Q: What does LAK on r2SCAN geometries give for 4H-SiC (P63mc) with Te on 0.781% of the C sites (3.8×10²⁰ cm⁻³) (periodic array of neutral dopants, site beside 4 Si (hexagonal), at the undoped r2SCAN lattice, site symmetry m, no spin-orbit coupling) (remark: not checked against measurements; another form is close in energy, and other methods may prefer it)?
A: The E<sub>v</sub>(doped) − E<sub>v</sub>(undoped) for the lowest sublevel of the split edge is -0.144 eV, the Bloch spectral weight of the lowest level of the split VBM is 7 %, the doping shift ΔE<sub>v</sub> of the second-lowest-energy component of the split VB edge is -0.080 eV, the spectral weight of the second-lowest sublevel of the split valence band edge is 29 %, the doping-induced shift of the third-lowest level into which the valence band edge splits is 0.058 eV and the SW of the third-lowest valence-band-edge sublevel is 40 %.

Task: estimate the r2SCAN on r2SCAN+rVV10 geometries result for 2H-WSe2 (P63/mmc) with Fe on 4.17% of the W sites (6.7×10²⁰ cm⁻³) (bulk layered crystal, periodic array of neutral dopants, at the undoped r2SCAN+rVV10 lattice, site symmetry -6m2, no spin-orbit coupling) (remark: not checked against measurements; another form is close in energy, and other methods may prefer it; the valence band edge is ill-defined).
Answer: doping-induced shift of the lowest level of the split valence band edge (majority spin) -0.174 eV, majority-spin VB edge spectral weight in the lowest split component 68 %, ΔE<sub>VBM</sub> (doped − undoped, 2nd-lowest sublevel, maj. spin) 0.546 eV and spectral weight of the second-lowest-energy component of the split valence band maximum in the majority-spin channel 28 %

Task: estimate the LAK on r2SCAN+rVV10 geometries result for 2H-MoTe<sub>2</sub>:N (P63/mmc, [N] = 5.4×10²⁰ cm⁻³, 2.08% of Te sites) (bulk layered crystal, periodic array of neutral dopants, at the undoped r2SCAN+rVV10 lattice, no spin-orbit coupling) (remark: not checked against measurements; its carriers are neither clearly free nor bound; the valence band edge is ill-defined).
Answer: ΔE on doping, lowest split VBM level (minority spin) -0.254 eV, spectral weight of the lowest minority-spin level formed by the splitting of the top of the valence band 44 %, doping-induced valence-band-edge shift ΔE<sub>v</sub> for the second-lowest split component (minority spin) 0.360 eV and spectral weight of the second-lowest-energy component of the split valence band maximum in the minority-spin channel 48 %

Task: estimate the r²SCAN result for 4H-SiC (P63mc) with Pb on 2.78% of the Si sites (1.3×10²¹ cm⁻³) (periodic array of neutral dopants, site beside 4 C (hexagonal), at the undoped r2SCAN lattice, site symmetry 3m, no spin-orbit coupling) (remark: not checked against measurements; another form is close in energy, and other methods may prefer it).
Answer: E<sub>v</sub>(doped) − E<sub>v</sub>(undoped) for the lowest sublevel of the split edge -0.381 eV, Bloch spectral weight of the lowest level of the split VBM 19 %, doping shift ΔE<sub>v</sub> of the second-lowest-energy component of the split VB edge 0.086 eV and spectral weight of the second-lowest sublevel of the split valence band edge 78 %

Q: What does HSE06 on r2SCAN geometries give for Zn2SnO4 (P4122) with Zr on 12.5% of the Zn sites (3.1×10²¹ cm⁻³) (periodic array of neutral dopants, site beside 4 O, at the undoped r2SCAN lattice, site symmetry 1, no spin-orbit coupling) (remark: not checked against measurements; the host is distorted throughout the cell; another form is close in energy, and other methods may prefer it)?
A: The E<sub>v</sub>(doped) − E<sub>v</sub>(undoped) for the lowest sublevel of the split edge is -0.179 eV, the Bloch spectral weight of the lowest level of the split VBM is 12 %, the doping shift ΔE<sub>v</sub> of the second-lowest-energy component of the split VB edge is -0.115 eV, the spectral weight of the second-lowest sublevel of the split valence band edge is 12 %, the doping-induced shift of the third-lowest level into which the valence band edge splits is -0.048 eV and the SW of the third-lowest valence-band-edge sublevel is 29 %.

Q: What does TASK on r2SCAN geometries give for cubic BN (F-43m) with Cd at 1.56% of the B positions and a dopant density of 1.3 × 10²¹ /cm³ (periodic array of neutral dopants, at the undoped r2SCAN lattice, no spin-orbit coupling) (remark: not checked against measurements; the valence band edge is ill-defined)?
A: The doping-induced shift of the lowest level of the split valence band edge (majority spin) is -0.231 eV, the majority-spin VB edge spectral weight in the lowest split component is 68 %, the ΔE<sub>VBM</sub> (doped − undoped, 2nd-lowest sublevel, maj. spin) is 0.516 eV and the spectral weight of the second-lowest-energy component of the split valence band maximum in the majority-spin channel is 28 %.

Q: What does LAK on r2SCAN+rVV10 geometries give for 2H-MoS2 (P63/mmc) with Ti on 2% of the Mo sites (3.7×10²⁰ cm⁻³) (bulk layered crystal, periodic array of neutral dopants, at the undoped r2SCAN+rVV10 lattice, no spin-orbit coupling) (remark: not checked against measurements; its carriers just fill a band of the ordered array, and might be free in a random alloy)?
A: The E<sub>v</sub>(doped) − E<sub>v</sub>(undoped) for the lowest sublevel of the split edge is -0.419 eV, the Bloch spectral weight of the lowest level of the split VBM is 13 %, the doping shift ΔE<sub>v</sub> of the second-lowest-energy component of the split VB edge is 0.106 eV and the spectral weight of the second-lowest sublevel of the split valence band edge is 86 %.

Q: What does TASK on r2SCAN geometries give for Si3Ge (P-4m2) with In on 3.12% of the Ge sites (3.8×10²⁰ cm⁻³) (ordered alloy, periodic array of neutral dopants, at the undoped r2SCAN lattice, no spin-orbit coupling) (remark: not checked against measurements)?
A: The E<sub>v</sub>(doped) − E<sub>v</sub>(undoped) for the lowest sublevel of the split edge is -0.475 eV, the Bloch spectral weight of the lowest level of the split VBM is 14 %, the doping shift ΔE<sub>v</sub> of the second-lowest-energy component of the split VB edge is 0.134 eV and the spectral weight of the second-lowest sublevel of the split valence band edge is 85 %.

Task: estimate the LAK on r2SCAN geometries result for GaAlAs2 (P-4m2) with Si on 1.56% of the As sites (3.4×10²⁰ cm⁻³) (ordered alloy, periodic array of neutral dopants, at the undoped r2SCAN lattice, no spin-orbit coupling) (remark: not checked against measurements).
Answer: E<sub>v</sub>(doped) − E<sub>v</sub>(undoped) for the lowest sublevel of the split edge -0.318 eV, Bloch spectral weight of the lowest level of the split VBM 11 %, doping shift ΔE<sub>v</sub> of the second-lowest-energy component of the split VB edge 0.089 eV and spectral weight of the second-lowest sublevel of the split valence band edge 88 %

Task: estimate the TASK on r2SCAN geometries result for InP (F-43m) with Cl on 3.12% of the P sites (6.1×10²⁰ cm⁻³) (periodic array of neutral dopants, at the undoped r2SCAN+rVV10 lattice, site symmetry m, no spin-orbit coupling) (remark: not checked against measurements; the host is distorted throughout the cell).
Answer: E<sub>v</sub>(doped) − E<sub>v</sub>(undoped) for the lowest sublevel of the split edge -0.256 eV, Bloch spectral weight of the lowest level of the split VBM 12 %, doping shift ΔE<sub>v</sub> of the second-lowest-energy component of the split VB edge -0.090 eV, spectral weight of the second-lowest sublevel of the split valence band edge 60 %, doping-induced shift of the third-lowest level into which the valence band edge splits 0.197 eV and SW of the third-lowest valence-band-edge sublevel 19 %

Task: estimate the r²SCAN result for Zn<sub>2</sub>SnO<sub>4</sub> (P<sub>4122</sub>) with W at 3.1×10²¹ cm⁻³ on 25% of Sn sites (periodic array of neutral dopants, at the undoped r2SCAN lattice, no spin-orbit coupling) (remark: not checked against measurements; dopant states pin the Fermi level, so the carrier count is an estimate).
Answer: doping-induced shift of the lowest level of the split valence band edge (majority spin) -0.252 eV, majority-spin VB edge spectral weight in the lowest split component 22 %, ΔE<sub>VBM</sub> (doped − undoped, 2nd-lowest sublevel, maj. spin) -0.019 eV, spectral weight of the second-lowest-energy component of the split valence band maximum in the majority-spin channel 36 %, energy shift on doping of the third-lowest valence-band-edge state, majority spin 0.031 eV and SW of the third-lowest valence-band-edge sublevel, majority spin 37 %

Q: What does r²SCAN give for hexagonal ZnO (P63mc) in which Lu substitutes for 1.39% of the Zn (dopant concentration 5.9×10²⁰ cm⁻³) (periodic array of neutral dopants, at the undoped r2SCAN lattice, no spin-orbit coupling) (remark: not checked against measurements)?
A: The E<sub>v</sub>(doped) − E<sub>v</sub>(undoped) for the lowest sublevel of the split edge is -0.264 eV, the Bloch spectral weight of the lowest level of the split VBM is 11 %, the doping shift ΔE<sub>v</sub> of the second-lowest-energy component of the split VB edge is 0.012 eV and the spectral weight of the second-lowest sublevel of the split valence band edge is 85 %.